With transition-state theory on r2SCAN+rVV10, we obtain for the reaction AlMe3 → AlMe2* + Me* (AlMe3 = trimethylaluminium) at a full inhibitor layer of butanethiol (bound by BuSH → C4H9S* + ½ H2; 6.1 per nm²) on clean W(110) surface (supercell area 1.48 nm², p_gas = 10 Pa) (remark: not checked against measurements; a higher saddle may lie on the way; from a constrained structure, not a true saddle; the inhibitors move aside, over an unknown barrier; the top is only an upper limit; the top may be a constrained point on the way into the layer; with estimated vibrations) a log10 of the prefactor of the reaction from the adsorbed state in s⁻¹ (250 °C) of 9.7.

Calculations on the reaction SiH3(nBu) → SiH2(nBu)* + H* (with one of the surface's OH pulled off it and onto the Si in the product's settled form, so that the unit has no bond to the surface; SiH3(nBu) = butylsilane) on amorphous HfO2 with 6.7×10¹⁴ OH/cm² (supercell area 1.19 nm², p_gas = 10 Pa) with transition-state theory on r2SCAN+rVV10 (remark: this method missed its lab check on sticking probabilities; one patch of a glass that a learned potential made; with estimated vibrations) yield a log10 of the prefactor of the reaction from the adsorbed state in s⁻¹ (250 °C) of 10.9 and a log10 of the rate constant of the reaction from the adsorbed state in s⁻¹ (250 °C) of 2.3.

Calculations on the reaction Mo(cht)(CO)3 → C10H7MoO3* + H* (by C-H scission, on the surface's metal atoms; Mo(cht)(CO)3 = tricarbonyl(cycloheptatriene)molybdenum) at a full inhibitor layer of pyridine (bound by pyridine → C5H4N* + ½ H2; 4.5 per nm²), less one molecule per cell, on clean TiN (100) facet (supercell area 1.78 nm², p_gas = 10 Pa) with transition-state theory on r2SCAN+rVV10 (remark: not checked against measurements; its electronic state is in doubt; with estimated vibrations) yield a log10 of the prefactor of the reaction from the adsorbed state in s⁻¹ (250 °C) of 10.8 and a log10 of the rate constant of the reaction from the adsorbed state in s⁻¹ (250 °C) of -10.4.

Calculations on the reaction [C4H9S]* + Ru(C6H6)(chd) → [C4H9S]Ru(C6H6)* + chd (Ru(C6H6)(chd) = (benzene)(1,3-cyclohexadiene)ruthenium) at a full inhibitor layer of butanethiol (bound by BuSH → C4H9S* + ½ H2; 6.1 per nm²) on clean Cu(111) surface (supercell area 1.48 nm², p_gas = 10 Pa) with transition-state theory on r2SCAN+rVV10 (remark: not checked against measurements; from a constrained structure, not a true saddle; with estimated vibrations) yield a log10 of the prefactor of the reaction from the adsorbed state in s⁻¹ (250 °C) of 13.5 and a log10 of the rate constant of the reaction from the adsorbed state in s⁻¹ (250 °C) of -62.3.

With transition-state theory on r2SCAN+rVV10, we obtain for the reaction Hf(NMe2)4 → Hf(NMe2)3* + NMe2* (Hf(NMe2)4 = tetrakis(dimethylamido)hafnium) on bare β-Mo2N(001) (supercell area 1.44 nm², p_gas = 10 Pa) (remark: this method missed its lab check on sticking probabilities; its electronic state is in doubt; r2SCAN+rVV10's magnetism here may be an artefact; the saddle may be that of another motion; the slab has a lower form; with estimated vibrations) a log10 of the prefactor of the reaction from the adsorbed state in s⁻¹ (250 °C) of 12.8 and a log10 of the rate constant of the reaction from the adsorbed state in s⁻¹ (250 °C) of 6.1.

Calculations on the reaction O-[C3H9Si]* + TiI4 → O-TiI3* + [C3H9Si]I at a full inhibitor layer of (dimethylamino)trimethylsilane (bound by SiMe3(NMe2) + H* → SiC3H9* + C2H7N; 0.7 per nm²) on model SiOCH: methylated a-SiO2, 2.8 Si-CH3 nm⁻², 1.4 OH nm⁻² (supercell area 1.45 nm², p_gas = 10 Pa) with transition-state theory on r2SCAN+rVV10 (remark: not checked against measurements; one patch of a glass that a learned potential made; the slab may have a lower form; with estimated vibrations) yield a log10 of the prefactor of the reaction from the adsorbed state in s⁻¹ (400 °C) of 13.3 and a log10 of the rate constant of the reaction from the adsorbed state in s⁻¹ (400 °C) of -2.5.

Calculations on the reaction [C6H17N2Si]* + TiCl4 → Cl* + [C6H17N2Si]TiCl3* at a full inhibitor layer of bis(dimethylamino)dimethylsilane (bound by SiMe2(NMe2)2 → SiC6H17N2* + ½ H2; 1.9 per nm²) on clean Ru(0001) surface (supercell area 1.57 nm², p_gas = 10 Pa) with transition-state theory on r2SCAN+rVV10 (remark: not checked against measurements; from a constrained structure, not a true saddle; the adsorbed precursor is ionized, so this holds only at about one per cell; with estimated vibrations) yield a log10 of the prefactor of the reaction from the adsorbed state in s⁻¹ (250 °C) of 11.7 and a log10 of the rate constant of the reaction from the adsorbed state in s⁻¹ (250 °C) of 8.5.

With transition-state theory on r2SCAN+rVV10, we obtain for the reaction [C6H5N]H* + Hf(NMe2)4 → [C6H5N]Hf(NMe2)3* + HNMe2 (Hf(NMe2)4 = tetrakis(dimethylamido)hafnium) at a full inhibitor layer of aniline (bound by aniline → C6H6N* + ½ H2; 3.9 per nm²), less one molecule per cell, on Mo(110), with half a layer of O in threefold hollows (2×1) (1.82 nm² cell, gas at 10 Pa) (remark: not checked against measurements; from a constrained structure, not a true saddle; with estimated vibrations) a log10 of the prefactor of the reaction from the adsorbed state in s⁻¹ (250 °C) of 7.8 and a log10 of the rate constant of the reaction from the adsorbed state in s⁻¹ (250 °C) of -7.6.

Calculations on the reaction [C6H5N]H* + MoO2Cl2 → [C6H5N]MoOCl2(OH)* at a full inhibitor layer of aniline (bound by aniline → C6H6N* + H*; 3.6 per nm²) on bare CoSi2(111) slab with a Si-Co-Si top trilayer (supercell area 1.10 nm², p_gas = 10 Pa) with transition-state theory on r2SCAN+rVV10 (remark: not checked against measurements; an unconfirmed saddle; with estimated vibrations) yield a log10 of the prefactor of the reaction from the adsorbed state in s⁻¹ (400 °C) of 10.4 and a log10 of the rate constant of the reaction from the adsorbed state in s⁻¹ (400 °C) of 2.8.

Calculations on the reaction O-H* + Ru(tmm)(CO)3 → O-Ru(CO)3(tmm·H)* (Ru(tmm)(CO)3 = tricarbonyl(trimethylenemethane)ruthenium) at a full inhibitor layer of pyridine (bound by pyridine → pyridine*; 1.9 per nm²), less one molecule per cell, on Ru(0001) surface covered by disordered RuO2 with 3.8 OH/nm² (Ru native-oxide model) (supercell area 1.57 nm², p_gas = 10 Pa) with transition-state theory on r2SCAN+rVV10 (remark: not checked against measurements; from a constrained structure, not a true saddle; one patch of a glass that a learned potential made; the true top may be higher; with estimated vibrations) yield a log10 of the prefactor of the reaction from the adsorbed state in s⁻¹ (250 °C) of 13.1.

Calculations on the reaction Ru(chd)(C6H5)* + H2 → RuH(C6H5)(chd·H)* on Cu2O(100) with 5.6 bridging OH per nm² (a model of copper's native oxide), carrying the product of Ru(C6H6)(chd) → C12H13Ru* + H* (by C-H scission, and then H2O leaves to the gas, taking the surface's OH with it) (1.43 nm² cell, gas at 10 Pa) with transition-state theory on r2SCAN+rVV10 (remark: not checked against measurements; a barrierless path may exist; a lower path may exist; the precursor's own reaction is doubtful; with estimated vibrations) yield a log10 of the prefactor of the reaction from the adsorbed state in s⁻¹ (250 °C) of 12.2 and a log10 of the rate constant of the reaction from the adsorbed state in s⁻¹ (250 °C) of -3.9.

With transition-state theory on r2SCAN+rVV10, we obtain for the reaction O-[C6H11]* + MoO2Cl2 → O-MoOCl2(O[C6H11])* at a full inhibitor layer of 3-hexyne (bound by hexyne + H* → C6H11*; 2.7 per nm²) on amorphous WO3 with 4.1 × 10¹⁴ OH/cm² (model of W native oxide) (supercell area 1.46 nm², p_gas = 10 Pa) (remark: not checked against measurements; a surface atom is drawn up, over an unknown barrier; from a constrained structure, not a true saddle; its electronic state is in doubt; one patch of a glass that a learned potential made; with estimated vibrations) a log10 of the prefactor of the reaction from the adsorbed state in s⁻¹ (400 °C) of 12.3 and a log10 of the rate constant of the reaction from the adsorbed state in s⁻¹ (400 °C) of -6.5.

Calculations on the reaction N-[C6H12BO2]* + Hf(NMe2)4 → N-Hf(NMe2)3* + [C6H12BO2]NMe2 (Hf(NMe2)4 = tetrakis(dimethylamido)hafnium) at a full inhibitor layer of pinacolborane (bound by HBpin + H* → BC6H12O2* + H2; 1.7 per nm²), less one molecule per cell, on a-Si3N4 with an areal density of 4.3 per nm² for NH2 and 4.3 per nm² for NH (supercell area 1.16 nm², p_gas = 10 Pa) with transition-state theory on r2SCAN+rVV10 (remark: not checked against measurements; crowded by its periodic images; its edge-sharing tetrahedra may be unusually reactive; one patch of a glass that a learned potential made; the slab has a lower form; with estimated vibrations) yield a log10 of the prefactor of the reaction from the adsorbed state in s⁻¹ (250 °C) of 13.1 and a log10 of the rate constant of the reaction from the adsorbed state in s⁻¹ (250 °C) of -10.3.

Calculations on the reaction Si-H* + GeCl4 → Si-GeCl3* + HCl on 2×1 reconstruction of the Si0.5Ge0.5 (100) surface terminated with one hydrogen per dimerized atom (supercell area 1.22 nm², p_gas = 10 Pa) with transition-state theory on r2SCAN+rVV10 (remark: this method missed its lab check on sticking probabilities; one random arrangement of the alloy; other bonds change too; with estimated vibrations) yield a log10 of the prefactor of the reaction from the adsorbed state in s⁻¹ (250 °C) of 12.4 and a log10 of the rate constant of the reaction from the adsorbed state in s⁻¹ (250 °C) of -2.9.

Calculations on the reaction SnCl4 → SnCl3* + Cl* on Si(100)-(2×1), with one H on each dimer atom (1.18 nm² cell, gas at 10 Pa) with transition-state theory on r2SCAN+rVV10 (remark: this method missed its lab check on sticking probabilities; an approximate top, which may be no true saddle; with estimated vibrations) yield a log10 of the prefactor of the reaction from the adsorbed state in s⁻¹ (250 °C) of 12.8 and a log10 of the rate constant of the reaction from the adsorbed state in s⁻¹ (250 °C) of -0.1.

With transition-state theory on r2SCAN+rVV10, we obtain for the reaction MoO2Cl2 → MoO2Cl* + Cl* at a full inhibitor layer of aniline (bound by aniline + OH* → C6H6N* + H2O; 4.9 per nm²), less one molecule per cell, on (0001) facet of wurtzite-type ZnO bearing 5.6 bridging hydroxyl (OH) groups per square nanometer (supercell area 1.44 nm², p_gas = 10 Pa) (remark: not checked against measurements; from a constrained structure, not a true saddle; the polar slab has an unscreened field; the top may be a constrained point on the way into the layer; the top of the way in, as none of the reaction's own was located; with estimated vibrations) a log10 of the prefactor of the reaction from the adsorbed state in s⁻¹ (400 °C) of 14.4 and a log10 of the rate constant of the reaction from the adsorbed state in s⁻¹ (400 °C) of 9.1.

With transition-state theory on r2SCAN+rVV10, we obtain for the reaction Mo(cht)(CO)3 → Mo(cht)(CO)2* + CO (Mo(cht)(CO)3 = tricarbonyl(cycloheptatriene)molybdenum) on native oxide of Co metal (wurtzite CoO(0001) model, 5.7 bridging OH groups per nm²) (supercell area 1.40 nm², p_gas = 10 Pa) (remark: this method missed its lab check on sticking probabilities; an approximate top, which may be no true saddle; includes a rearrangement of the surface; the adsorbed molecule has a nearly broken bond; the saddle may be that of another motion) a log10 of the prefactor of the reaction from the adsorbed state in s⁻¹ (250 °C) of 11.9 and a log10 of the rate constant of the reaction from the adsorbed state in s⁻¹ (250 °C) of 1.2.

With transition-state theory on r2SCAN+rVV10, we obtain for the reaction HfCp(NMe2)3 → Hf(C5H5)(NMe2)2* + NMe2* (with further changes of bonds; HfCp(NMe2)3 = (cyclopentadienyl)tris(dimethylamido)hafnium) on clean NiSi(010) facet (space group No. 62 in the Pnma setting, shortest lattice vector b) (supercell area 1.13 nm², p_gas = 10 Pa) (remark: this method missed its lab check on sticking probabilities; crowded by its periodic images; the slab has a lower form) a log10 of the prefactor of the reaction from the adsorbed state in s⁻¹ (250 °C) of 11.3 and a log10 of the rate constant of the reaction from the adsorbed state in s⁻¹ (250 °C) of 9.6.

With transition-state theory on r2SCAN+rVV10, we obtain for the reaction O-H* + Ru(PhEt)(Et-chd) → O-Ru(Et-chd)(PhEt·H)* (Ru(PhEt)(Et-chd) = (1-ethyl-1,4-cyclohexadiene)(ethylbenzene)ruthenium) on amorphous MoO3 with an OH density of 4.1 nm⁻², as a model of native Mo oxide (supercell area 1.46 nm², p_gas = 10 Pa) (remark: this method missed its lab check on sticking probabilities; a higher saddle may lie on the way; a lower path may exist; one patch of a glass that a learned potential made; with estimated vibrations) a log10 of the prefactor of the reaction from the adsorbed state in s⁻¹ (250 °C) of 12.6 and a log10 of the rate constant of the reaction from the adsorbed state in s⁻¹ (250 °C) of -2.5.

With transition-state theory on r2SCAN+rVV10, we obtain for the reaction C6H15Si* + H2 → C6H16Si + H* at a full inhibitor layer of butyl(dimethylamino)dimethylsilane (bound by SiMe2(nBu)(NMe2) + H* → SiC6H15* + C2H7N; 2.7 per nm²) on amorphous Al2O3 with 7.2 OH per nm² (1.11 nm² cell, gas at 10 Pa) (remark: this method missed its lab check on layers' densities and losses; one patch of a glass that a learned potential made; the slab has a lower form; with estimated vibrations) a log10 of the prefactor of the reaction from the adsorbed state in s⁻¹ (250 °C) of 11.6 and a log10 of the rate constant of the reaction from the adsorbed state in s⁻¹ (250 °C) of -10.1.

With transition-state theory on r2SCAN+rVV10, we obtain for the reaction Hf(MeCp)2Me(OMe) → Hf(MeCp)2(OMe)* + Me* (Hf(MeCp)2Me(OMe) = methoxo(methyl)bis(methylcyclopentadienyl)hafnium) on clean NiAl (110) facet (supercell area 0.92 nm², p_gas = 10 Pa) (remark: this method missed its lab check on sticking probabilities; with estimated vibrations) a log10 of the prefactor of the reaction from the adsorbed state in s⁻¹ (250 °C) of 12.8 and a log10 of the rate constant of the reaction from the adsorbed state in s⁻¹ (250 °C) of 1.5.

With transition-state theory on r2SCAN+rVV10, we obtain for the reaction Ru(EtCp)2 → Ru(EtCp)* + EtCp* (Ru(EtCp)2 = bis(ethylcyclopentadienyl)ruthenium) at a full inhibitor layer of aniline (bound by aniline → C6H6N* + ½ H2; 3.0 per nm²) on clean Rh(111) surface (supercell area 0.99 nm², p_gas = 10 Pa) (remark: not checked against measurements; an unconfirmed saddle; crowded by its periodic images; r2SCAN+rVV10's magnetism here may be an artefact; the inhibitors move aside, over an unknown barrier; with estimated vibrations) a log10 of the prefactor of the reaction from the adsorbed state in s⁻¹ (250 °C) of 13.0 and a log10 of the rate constant of the reaction from the adsorbed state in s⁻¹ (250 °C) of -24.7.

Calculations on the reaction Ru(tmm)(CO)3 → C7H5O3Ru* + H* (by C-H scission; Ru(tmm)(CO)3 = tricarbonyl(trimethylenemethane)ruthenium) at a full inhibitor layer of butylphosphonic acid (bound by BuPO3H2 → PC4H10O3* + ½ H2; 4.8 per nm²) on clean Pt(111) surface (supercell area 1.67 nm², p_gas = 10 Pa) with transition-state theory on r2SCAN+rVV10 (remark: not checked against measurements; from a constrained structure, not a true saddle; with estimated vibrations) yield a log10 of the prefactor of the reaction from the adsorbed state in s⁻¹ (250 °C) of 11.8 and a log10 of the rate constant of the reaction from the adsorbed state in s⁻¹ (250 °C) of -37.6.

With transition-state theory on r2SCAN+rVV10, we obtain for the reaction MoO2Cl2 → MoO2Cl* + Cl* at a full inhibitor layer of aniline (bound by aniline + OH* → C6H6N* + H2O; 3.3 per nm²) on hydroxylated hexagonal La2O3(0001) slab with a surface OH concentration of 10.0 nm⁻² (supercell area 1.20 nm², p_gas = 10 Pa) (remark: not checked against measurements; from a constrained structure, not a true saddle; the constraint may raise the top; the slab has a lower form; the surface has many forms, and lower ones may exist; with estimated vibrations) a log10 of the prefactor of the reaction from the adsorbed state in s⁻¹ (400 °C) of 12.4 and a log10 of the rate constant of the reaction from the adsorbed state in s⁻¹ (400 °C) of 5.7.